Relaxed structures from a DFT study of Sn on Al's site in AlAs (F-43m)

They can include metastable forms and reference structures, such as a clean host or a free molecule. Learned potentials proposed many of the starting structures, and made any amorphous part.

A periodic cell (Al127As128Sn, charge +1), relaxed in HSE06:
256
Lattice="-11.3653 11.3653 11.3653 11.3653 -11.3653 11.3653 11.3653 11.3653 -11.3653" pbc="T T T"
Al 11.338 8.485 -8.485
Al 8.485 11.338 -8.485
As 7.102 7.102 -7.102
As 12.793 7.091 -7.091
As 9.943 9.943 -7.091
As 7.091 12.793 -7.091
Al 5.68 5.681 -5.681
Al 11.362 5.673 -5.673
Al 8.516 8.516 -5.672
Al 5.673 11.362 -5.673
As 7.106 4.263 -4.263
As 12.787 4.258 -4.258
As 4.263 7.106 -4.263
As 9.945 7.102 -4.259
As 7.102 9.946 -4.259
As 4.258 12.787 -4.258
Al 5.692 2.842 -2.842
Al 11.364 2.839 -2.839
Al 17.037 2.849 -2.849
Al 2.842 5.693 -2.842
Al 8.524 5.682 -2.839
Al 14.204 5.684 -2.841
Al 5.681 8.525 -2.839
Al 11.364 8.523 -2.837
Al 2.839 11.364 -2.839
Al 8.523 11.364 -2.837
Al 5.683 14.204 -2.841
Al 2.849 17.037 -2.849
As 1.501 1.501 -1.501
As 7.108 1.422 -1.421
As 12.785 1.42 -1.42
As 18.456 1.422 -1.422
As 4.274 4.275 -1.428
As 9.945 4.262 -1.42
As 15.624 4.264 -1.42
As 1.421 7.108 -1.421
As 7.107 7.107 -1.422
As 12.785 7.103 -1.42
As 4.262 9.946 -1.42
As 9.945 9.945 -1.42
As 1.42 12.785 -1.42
As 7.103 12.786 -1.42
As 4.263 15.625 -1.42
As 1.422 18.457 -1.422
Sn 0 0 0
Al 5.697 0 0
Al 11.365 0 0
Al 17.033 0 0
Al 8.528 2.842 0.001
Al 14.202 2.842 -0.001
Al 2.88 2.881 0.027
Al 0 5.698 0
Al 5.692 5.692 0.003
Al 11.365 5.683 0
Al 2.842 8.528 0.001
Al 8.526 8.526 0.001
Al 0 11.365 0
Al 5.682 11.365 0
Al 2.842 14.202 -0.001
Al 0 17.033 0
As 7.108 -1.421 1.421
As 12.785 -1.42 1.42
As 18.456 -1.422 1.422
As 4.274 1.422 1.422
As 9.945 1.42 1.42
As 15.622 1.422 1.422
As 1.422 4.274 1.422
As 7.106 4.263 1.42
As 12.785 4.262 1.42
As -1.422 7.108 1.421
As 4.263 7.106 1.42
As 9.945 7.103 1.42
As 1.42 9.946 1.42
As 7.103 9.945 1.42
As -1.42 12.785 1.42
As 4.262 12.785 1.42
As 1.421 15.623 1.422
As -1.422 18.457 1.422
As 1.501 -1.501 1.501
As -1.501 1.501 1.501
Al 5.692 -2.842 2.842
Al 11.364 -2.839 2.839
Al 17.037 -2.849 2.849
Al 8.528 0.001 2.842
Al 14.202 -0.001 2.842
Al 5.693 2.849 2.849
Al 11.366 2.839 2.839
Al 17.038 2.842 2.842
Al -2.842 5.693 2.842
Al 2.849 5.693 2.849
Al 8.526 5.684 2.841
Al 14.206 5.682 2.839
Al 0.001 8.528 2.842
Al 5.683 8.527 2.841
Al 11.366 8.523 2.837
Al -2.84 11.364 2.839
Al 2.839 11.366 2.839
Al 8.523 11.367 2.837
Al -0.001 14.203 2.842
Al 5.682 14.206 2.839
Al -2.849 17.037 2.849
Al 2.842 17.038 2.842
Al 2.88 0.027 2.881
Al 0.027 2.881 2.881
As 7.106 -4.263 4.263
As 12.787 -4.258 4.258
As 4.274 -1.428 4.274
As 9.945 -1.42 4.262
As 15.624 -1.42 4.263
As 1.422 1.422 4.274
As 7.106 1.42 4.263
As 12.785 1.42 4.262
As -1.428 4.275 4.274
As 4.263 4.263 4.263
As 9.943 4.258 4.258
As 15.624 4.263 4.263
As -4.264 7.106 4.263
As 1.419 7.106 4.263
As 7.102 7.102 4.259
As 12.785 7.102 4.259
As -1.421 9.946 4.262
As 4.258 9.944 4.258
As 9.944 9.944 4.257
As -4.258 12.787 4.258
As 1.42 12.785 4.262
As 7.102 12.785 4.259
As -1.42 15.625 4.263
As 4.263 15.625 4.263
Al 5.68 -5.68 5.681
Al 11.362 -5.673 5.673
Al 2.842 -2.842 5.692
Al 8.524 -2.839 5.682
Al 14.204 -2.84 5.684
Al 0 0 5.697
Al 5.692 0.003 5.692
Al 11.365 0 5.683
Al -2.842 2.842 5.692
Al 2.849 2.849 5.693
Al 8.526 2.841 5.684
Al 14.206 2.839 5.682
Al -5.681 5.681 5.681
Al 0.003 5.692 5.692
Al 5.684 5.685 5.685
Al 11.368 5.673 5.673
Al -2.839 8.525 5.682
Al 2.84 8.527 5.684
Al 8.523 8.523 5.673
Al -5.674 11.362 5.673
Al 0 11.365 5.683
Al 5.673 11.368 5.673
Al -2.841 14.204 5.684
Al 2.838 14.206 5.682
As 7.102 -7.102 7.102
As 12.793 -7.091 7.091
As 4.263 -4.263 7.106
As 9.945 -4.259 7.102
As 1.421 -1.421 7.108
As 7.107 -1.421 7.107
As 12.785 -1.42 7.103
As -1.422 1.422 7.108
As 4.263 1.42 7.106
As 9.945 1.42 7.103
As -4.263 4.263 7.106
As 1.419 4.264 7.106
As 7.102 4.259 7.102
As 12.785 4.259 7.102
As -7.102 7.102 7.102
As -1.422 7.107 7.107
As 4.259 7.102 7.102
As 9.937 7.091 7.091
As -4.259 9.946 7.102
As 1.42 9.945 7.103
As 7.091 9.938 7.091
As -7.091 12.793 7.091
As -1.42 12.786 7.103
As 4.259 12.785 7.102
Al 11.338 -8.485 8.485
Al 8.516 -5.672 8.517
Al 5.681 -2.838 8.525
Al 11.364 -2.837 8.523
Al 2.842 0.001 8.528
Al 8.526 0.001 8.526
Al 0.001 2.842 8.528
Al 5.683 2.841 8.527
Al 11.366 2.837 8.523
Al -2.839 5.682 8.525
Al 2.84 5.684 8.527
Al 8.523 5.673 8.523
Al -5.672 8.516 8.516
Al 0.001 8.526 8.526
Al 5.673 8.523 8.523
Al 11.392 8.485 8.485
Al -8.485 11.338 8.485
Al -2.837 11.364 8.523
Al 2.837 11.367 8.523
Al 8.485 11.392 8.485
As 9.943 -7.091 9.943
As 7.102 -4.259 9.946
As 4.262 -1.42 9.946
As 9.945 -1.42 9.945
As 1.42 1.42 9.945
As 7.103 1.42 9.945
As -1.42 4.262 9.946
As 4.258 4.258 9.944
As 9.944 4.257 9.944
As -4.259 7.102 9.946
As 1.42 7.103 9.945
As 7.091 7.091 9.938
As -7.092 9.943 9.943
As -1.42 9.945 9.945
As 4.257 9.944 9.944
As 9.864 9.865 9.865
Al 8.484 -8.485 11.338
Al -8.485 8.485 11.338
Al 5.673 -5.673 11.362
Al 2.839 -2.839 11.364
Al 8.523 -2.837 11.364
Al 0 0 11.365
Al 5.682 0 11.365
Al -2.84 2.839 11.364
Al 2.839 2.839 11.366
Al 8.523 2.837 11.367
Al -5.674 5.673 11.362
Al 0 5.683 11.365
Al 5.673 5.673 11.368
Al -2.837 8.523 11.364
Al 2.837 8.523 11.367
Al 8.485 8.485 11.392
As 7.091 -7.091 12.793
As 4.258 -4.258 12.787
As 1.42 -1.42 12.785
As 7.103 -1.42 12.786
As -1.42 1.42 12.785
As 4.262 1.42 12.785
As -4.258 4.258 12.787
As 1.42 4.262 12.785
As 7.102 4.259 12.785
As -7.091 7.091 12.793
As -1.42 7.103 12.786
As 4.259 7.102 12.785
Al 5.683 -2.84 14.204
Al 2.842 -0.001 14.203
Al -0.001 2.843 14.202
Al 5.681 2.839 14.206
Al -2.841 5.684 14.204
Al 2.838 5.682 14.206
As 4.263 -1.42 15.625
As 1.421 1.422 15.623
As -1.42 4.264 15.625
As 4.263 4.263 15.624
Al 2.849 -2.849 17.037
Al 0 0 17.033
Al -2.849 2.849 17.037
Al 2.842 2.842 17.038
As 1.422 -1.422 18.457
As -1.422 1.422 18.457

A periodic cell (Al127As128Sn, charge +1), relaxed in DD-r2SCAN (12.1% exact exchange):
256
Lattice="-11.3351 11.3351 11.3351 11.3351 -11.3351 11.3351 11.3351 11.3351 -11.3351" pbc="T T T"
Al 11.308 8.462 -8.462
Al 8.461 11.308 -8.462
As 7.082 7.083 -7.083
As 12.758 7.072 -7.072
As 9.916 9.917 -7.073
As 7.071 12.759 -7.072
Al 5.665 5.665 -5.665
Al 11.331 5.658 -5.658
Al 8.493 8.494 -5.657
Al 5.658 11.332 -5.658
As 7.087 4.252 -4.252
As 4.251 7.087 -4.252
As 12.752 4.247 -4.247
As 9.919 7.083 -4.248
As 7.082 9.919 -4.248
As 4.246 12.753 -4.247
Al 5.677 2.835 -2.834
Al 11.333 2.832 -2.832
Al 16.991 2.841 -2.841
Al 2.834 5.677 -2.834
Al 8.501 5.667 -2.831
Al 14.166 5.668 -2.833
Al 5.666 8.502 -2.831
Al 11.333 8.5 -2.83
Al 2.831 11.334 -2.832
Al 8.5 11.334 -2.83
Al 5.668 14.166 -2.833
Al 2.841 16.992 -2.841
As 1.496 1.497 -1.497
As 7.088 1.418 -1.417
As 12.751 1.416 -1.416
As 18.407 1.418 -1.418
As 4.262 4.263 -1.424
As 9.918 4.251 -1.416
As 15.583 4.252 -1.416
As 1.417 7.089 -1.417
As 7.088 7.088 -1.418
As 12.751 7.085 -1.416
As 4.25 9.919 -1.416
As 9.918 9.919 -1.416
As 1.416 12.751 -1.416
As 7.084 12.752 -1.416
As 4.252 15.583 -1.416
As 1.418 18.408 -1.418
Sn -0.001 0 0
Al 5.681 0 0
Al 11.335 0 0
Al 16.988 0 0
Al 8.505 2.835 0.001
Al 14.164 2.835 -0.001
Al 2.873 2.873 0.027
Al -0.001 5.682 0
Al 5.676 5.677 0.003
Al 11.334 5.668 0
Al 2.834 8.505 0.001
Al 8.503 8.503 0.001
Al -0.001 11.335 0
Al 5.667 11.335 0
Al 2.834 14.165 -0.001
Al -0.001 16.988 0
As 7.088 -1.418 1.418
As 12.751 -1.416 1.416
As 18.407 -1.418 1.418
As 4.262 1.418 1.418
As 9.918 1.416 1.416
As 15.581 1.418 1.418
As 1.418 4.262 1.418
As 7.087 4.252 1.416
As 12.751 4.251 1.417
As -1.418 7.089 1.418
As 4.252 7.087 1.416
As 9.918 7.085 1.416
As 1.416 9.919 1.416
As 7.084 9.919 1.416
As -1.417 12.751 1.416
As 4.25 12.751 1.417
As 1.417 15.581 1.418
As -1.419 18.408 1.418
As 1.496 -1.497 1.497
As -1.497 1.497 1.497
Al 5.677 -2.835 2.835
Al 11.333 -2.832 2.832
Al 16.991 -2.841 2.841
Al 8.505 0.001 2.835
Al 14.164 -0.001 2.835
Al 5.678 2.841 2.841
Al 11.336 2.832 2.832
Al 16.992 2.835 2.835
Al -2.835 5.677 2.835
Al 2.841 5.678 2.841
Al 8.503 5.668 2.833
Al 14.168 5.667 2.831
Al 0.001 8.505 2.835
Al 5.668 8.504 2.833
Al 11.336 8.5 2.83
Al -2.832 11.334 2.832
Al 2.831 11.336 2.832
Al 8.5 11.336 2.83
Al -0.002 14.165 2.835
Al 5.666 14.168 2.831
Al -2.842 16.992 2.841
Al 2.834 16.993 2.835
Al 2.873 0.027 2.873
Al 0.026 2.873 2.873
As 12.752 -4.247 4.247
As 9.917 4.247 4.247
As 7.083 7.083 4.248
As 12.75 7.083 4.248
As 4.246 9.917 4.247
As 9.917 9.917 4.247
As -4.247 12.753 4.247
As 7.082 12.751 4.248
As 7.087 -4.252 4.252
As 4.262 -1.424 4.263
As 9.918 -1.416 4.251
As 15.583 -1.416 4.252
As 1.418 1.418 4.262
As 7.087 1.416 4.252
As 12.751 1.416 4.251
As -1.424 4.263 4.263
As 4.252 4.252 4.252
As 15.582 4.252 4.252
As -4.252 7.087 4.252
As 1.415 7.087 4.252
As -1.417 9.919 4.251
As 1.416 12.751 4.251
As -1.417 15.583 4.252
As 4.251 15.583 4.252
Al 5.665 -5.665 5.666
Al 11.331 -5.658 5.658
Al 2.834 -2.834 5.677
Al 8.501 -2.831 5.667
Al 14.166 -2.833 5.669
Al -0.001 0 5.682
Al 5.676 0.003 5.677
Al 11.335 0 5.668
Al -2.835 2.835 5.677
Al 2.841 2.841 5.678
Al 8.503 2.833 5.669
Al 14.168 2.831 5.667
Al -5.666 5.665 5.666
Al 0.002 5.677 5.677
Al 5.669 5.67 5.67
Al 11.337 5.658 5.658
Al -2.832 8.502 5.667
Al 2.832 8.504 5.669
Al 8.5 8.501 5.658
Al -5.659 11.332 5.658
Al -0.001 11.335 5.668
Al 5.658 11.338 5.658
Al -2.834 14.166 5.669
Al 2.83 14.168 5.667
As 7.082 -7.083 7.083
As 12.758 -7.072 7.072
As 4.251 -4.252 7.087
As 9.919 -4.248 7.083
As 1.417 -1.418 7.089
As 7.088 -1.418 7.088
As 12.751 -1.416 7.085
As -1.418 1.418 7.089
As 4.252 1.416 7.087
As 9.918 1.416 7.085
As 7.083 4.248 7.083
As 12.75 4.248 7.083
As -4.252 4.252 7.087
As 1.415 4.252 7.087
As -7.084 7.083 7.083
As -1.418 7.088 7.088
As 4.247 7.083 7.083
As 9.911 7.072 7.072
As -4.249 9.919 7.083
As 1.415 9.919 7.085
As 7.071 9.911 7.072
As -7.073 12.759 7.072
As -1.417 12.752 7.085
As 4.247 12.751 7.083
Al 11.308 -8.462 8.462
Al 8.493 -5.657 8.494
Al 5.666 -2.831 8.502
Al 11.333 -2.83 8.5
Al 2.834 0.001 8.505
Al 8.503 0.001 8.503
Al 0.001 2.835 8.505
Al 5.668 2.833 8.504
Al 11.336 2.83 8.5
Al -2.832 5.667 8.502
Al 2.832 5.668 8.504
Al 8.5 5.658 8.501
Al -5.657 8.494 8.494
Al 0 8.503 8.503
Al 5.657 8.501 8.501
Al 11.361 8.462 8.462
Al -8.463 11.308 8.462
Al -2.83 11.334 8.5
Al 2.829 11.336 8.5
Al 8.461 11.362 8.462
As 9.838 9.838 9.838
As 9.916 -7.073 9.917
As 7.082 -4.248 9.919
As 4.25 -1.416 9.919
As 9.918 -1.416 9.919
As 1.416 1.416 9.919
As 7.084 1.416 9.919
As 4.246 4.247 9.917
As 9.917 4.246 9.918
As -1.417 4.251 9.919
As -4.249 7.083 9.919
As 1.416 7.085 9.919
As 7.072 7.072 9.911
As -7.074 9.917 9.917
As -1.417 9.919 9.919
As 4.246 9.917 9.918
Al 8.461 -8.462 11.308
Al 5.658 -5.658 11.332
Al 2.831 -2.832 11.334
Al 8.5 -2.83 11.334
Al -0.001 0 11.335
Al 5.667 0 11.335
Al -2.832 2.832 11.334
Al 2.831 2.832 11.336
Al 8.5 2.83 11.336
Al -5.659 5.658 11.332
Al -0.001 5.668 11.335
Al 5.658 5.658 11.338
Al -8.463 8.462 11.308
Al -2.83 8.5 11.334
Al 2.829 8.5 11.336
Al 8.461 8.462 11.362
As 7.072 -7.072 12.759
As 4.246 -4.247 12.753
As 1.416 -1.416 12.751
As 7.084 -1.416 12.752
As -1.417 1.416 12.751
As 4.25 1.416 12.751
As -4.247 4.247 12.753
As 7.082 4.248 12.751
As 1.416 4.251 12.751
As -7.073 7.072 12.759
As -1.417 7.085 12.752
As 4.247 7.083 12.751
Al 5.668 -2.833 14.166
Al 2.834 -0.001 14.165
Al -0.002 2.835 14.165
Al 5.666 2.831 14.168
Al -2.834 5.668 14.166
Al 2.83 5.667 14.168
As 4.252 -1.416 15.583
As 1.417 1.418 15.582
As -1.417 4.252 15.583
As 4.251 4.252 15.583
Al 2.841 -2.841 16.992
Al -0.001 0 16.988
Al -2.842 2.841 16.992
Al 2.834 2.835 16.993
As 1.418 -1.418 18.408
As -1.419 1.418 18.408

A periodic cell (Al127As128Sn, charge +1), relaxed in r2SCAN:
256
Lattice="-11.3575 11.3575 11.3575 11.3575 -11.3575 11.3575 11.3575 11.3575 -11.3575" pbc="T T T"
Al 11.33 8.478 -8.478
Al 8.478 11.33 -8.478
As 7.096 7.097 -7.097
As 12.784 7.086 -7.085
As 9.936 9.936 -7.087
As 7.085 12.784 -7.085
Al 5.676 5.677 -5.677
Al 11.354 5.669 -5.669
Al 8.51 8.511 -5.668
Al 5.669 11.354 -5.669
As 7.101 4.26 -4.26
As 12.777 4.255 -4.255
As 4.26 7.101 -4.26
As 9.938 7.097 -4.256
As 7.096 9.939 -4.256
As 4.255 12.778 -4.255
Al 5.688 2.84 -2.84
Al 11.356 2.837 -2.837
Al 17.025 2.847 -2.847
Al 2.84 5.689 -2.84
Al 8.518 5.678 -2.836
Al 14.194 5.68 -2.838
Al 5.677 8.519 -2.836
Al 11.356 8.517 -2.835
Al 2.837 11.356 -2.837
Al 8.517 11.356 -2.835
Al 5.679 14.194 -2.838
Al 2.846 17.025 -2.847
As 1.502 1.503 -1.503
As 7.102 1.42 -1.42
As 12.776 1.419 -1.419
As 18.444 1.421 -1.421
As 4.271 4.272 -1.427
As 9.938 4.259 -1.419
As 15.613 4.261 -1.419
As 1.42 7.103 -1.42
As 7.102 7.102 -1.42
As 12.776 7.099 -1.419
As 4.258 9.939 -1.419
As 9.938 9.938 -1.419
As 1.418 12.776 -1.419
As 7.098 12.777 -1.419
As 4.26 15.614 -1.419
As 1.421 18.444 -1.421
Sn -0.001 0 0
Al 5.693 0 0
Al 11.357 0 0
Al 17.021 0 0
Al 8.522 2.84 0.001
Al 14.192 2.84 -0.001
Al 2.879 2.879 0.027
Al -0.001 5.693 0
Al 5.688 5.688 0.003
Al 11.357 5.679 0
Al 2.84 8.522 0.001
Al 8.52 8.52 0.001
Al -0.001 11.358 0
Al 5.678 11.357 0
Al 2.84 14.193 -0.001
Al -0.001 17.022 0
As 7.102 -1.42 1.42
As 12.776 -1.419 1.419
As 18.444 -1.421 1.421
As 4.27 1.421 1.421
As 9.938 1.419 1.419
As 15.612 1.42 1.421
As 1.421 4.271 1.421
As 7.101 4.261 1.419
As 12.776 4.259 1.419
As -1.421 7.103 1.421
As 4.26 7.101 1.419
As 9.938 7.099 1.419
As 1.418 9.939 1.419
As 7.098 9.938 1.419
As -1.42 12.776 1.419
As 4.258 12.776 1.419
As 1.42 15.612 1.42
As -1.422 18.444 1.421
As 1.502 -1.503 1.503
As -1.503 1.503 1.503
Al 5.688 -2.84 2.84
Al 11.356 -2.837 2.837
Al 17.025 -2.847 2.847
Al 8.522 0.001 2.84
Al 14.192 -0.001 2.84
Al 5.689 2.847 2.847
Al 11.358 2.837 2.837
Al 17.026 2.84 2.84
Al -2.841 5.689 2.84
Al 2.846 5.69 2.847
Al 8.52 5.68 2.839
Al 14.196 5.678 2.837
Al 0.001 8.522 2.841
Al 5.679 8.521 2.839
Al 11.358 8.517 2.836
Al -2.838 11.356 2.837
Al 2.837 11.359 2.837
Al 8.517 11.359 2.836
Al -0.002 14.193 2.84
Al 5.677 14.196 2.837
Al -2.848 17.025 2.847
Al 2.84 17.026 2.84
Al 2.879 0.027 2.879
Al 0.026 2.879 2.879
As 7.101 -4.26 4.26
As 12.777 -4.255 4.255
As 4.272 -1.427 4.272
As 9.938 -1.419 4.259
As 15.613 -1.419 4.261
As 1.421 1.421 4.271
As 7.101 1.419 4.261
As 12.776 1.419 4.259
As -1.427 4.272 4.272
As 4.26 4.261 4.261
As 9.936 4.255 4.255
As 15.613 4.26 4.261
As -4.261 7.101 4.261
As 1.418 7.101 4.261
As 7.097 7.097 4.256
As 12.776 7.097 4.256
As -1.42 9.939 4.259
As 4.254 9.937 4.255
As 9.936 9.937 4.255
As -4.256 12.778 4.255
As 1.419 12.776 4.259
As 7.096 12.776 4.256
As -1.419 15.614 4.261
As 4.26 15.614 4.26
Al 5.676 -5.677 5.677
Al 11.354 -5.669 5.669
Al 2.84 -2.84 5.689
Al 8.518 -2.837 5.678
Al 14.193 -2.839 5.68
Al 0 0 5.693
Al 5.688 0.003 5.689
Al 11.357 0 5.679
Al -2.841 2.84 5.689
Al 2.846 2.847 5.69
Al 8.52 2.839 5.68
Al 14.196 2.836 5.678
Al -5.677 5.677 5.677
Al 0.003 5.688 5.689
Al 5.68 5.681 5.681
Al 11.36 5.669 5.669
Al -2.837 8.519 5.678
Al 2.838 8.521 5.68
Al 8.517 8.517 5.669
Al -5.67 11.354 5.669
Al -0.001 11.358 5.679
Al 5.668 11.361 5.669
Al -2.839 14.194 5.68
Al 2.836 14.196 5.678
As 7.096 -7.097 7.097
As 12.784 -7.085 7.086
As 4.26 -4.26 7.101
As 9.938 -4.256 7.097
As 1.42 -1.42 7.103
As 7.102 -1.421 7.102
As 12.776 -1.419 7.099
As -1.421 1.42 7.103
As 4.26 1.419 7.101
As 9.938 1.419 7.099
As -4.261 4.26 7.101
As 1.418 4.26 7.101
As 7.097 4.256 7.097
As 12.776 4.256 7.097
As -7.097 7.097 7.097
As -1.421 7.102 7.103
As 4.256 7.097 7.097
As 9.93 7.086 7.086
As -4.257 9.939 7.097
As 1.418 9.938 7.099
As 7.085 9.931 7.086
As -7.086 12.784 7.086
As -1.419 12.777 7.099
As 4.256 12.776 7.097
Al 11.33 -8.478 8.478
Al 8.51 -5.668 8.511
Al 5.677 -2.837 8.519
Al 11.356 -2.835 8.517
Al 2.84 0.001 8.522
Al 8.52 0.001 8.52
Al 0.001 2.84 8.522
Al 5.679 2.839 8.521
Al 11.358 2.835 8.517
Al -2.837 5.678 8.519
Al 2.838 5.68 8.521
Al 8.517 5.669 8.517
Al -5.669 8.511 8.511
Al 0 8.52 8.52
Al 5.668 8.517 8.517
Al 11.384 8.478 8.478
Al -8.479 11.33 8.478
Al -2.836 11.356 8.517
Al 2.835 11.359 8.517
Al 8.478 11.385 8.478
As 9.936 -7.087 9.937
As 7.096 -4.256 9.939
As 4.258 -1.419 9.939
As 9.938 -1.419 9.939
As 1.418 1.419 9.939
As 7.098 1.419 9.938
As -1.42 4.259 9.939
As 4.255 4.255 9.937
As 9.937 4.255 9.937
As -4.257 7.097 9.939
As 1.418 7.099 9.938
As 7.085 7.085 9.931
As -7.087 9.936 9.937
As -1.419 9.939 9.939
As 4.254 9.937 9.937
As 9.854 9.855 9.855
Al 8.478 -8.478 11.331
Al -8.479 8.478 11.331
Al 5.669 -5.669 11.355
Al 2.837 -2.837 11.357
Al 8.517 -2.835 11.356
Al -0.001 0 11.358
Al 5.678 0 11.358
Al -2.838 2.837 11.357
Al 2.837 2.837 11.359
Al 8.517 2.835 11.359
Al -5.67 5.669 11.354
Al 0 5.679 11.358
Al 5.669 5.669 11.361
Al -2.836 8.517 11.356
Al 2.835 8.517 11.359
Al 8.478 8.478 11.385
As 7.085 -7.086 12.785
As 4.255 -4.255 12.778
As 1.418 -1.419 12.777
As 7.098 -1.419 12.777
As -1.42 1.419 12.777
As 4.258 1.419 12.777
As -4.256 4.255 12.778
As 1.419 4.259 12.776
As 7.096 4.256 12.776
As -7.086 7.086 12.784
As -1.419 7.099 12.777
As 4.256 7.097 12.776
Al 5.679 -2.839 14.194
Al 2.84 -0.001 14.193
Al -0.002 2.84 14.193
Al 5.677 2.837 14.196
Al -2.839 5.68 14.194
Al 2.836 5.678 14.196
As 4.26 -1.419 15.614
As 1.42 1.42 15.612
As -1.419 4.261 15.614
As 4.26 4.26 15.614
Al 2.846 -2.847 17.026
Al -0.001 0 17.022
Al -2.848 2.847 17.026
Al 2.84 2.84 17.027
As 1.42 -1.421 18.444
As -1.422 1.421 18.444
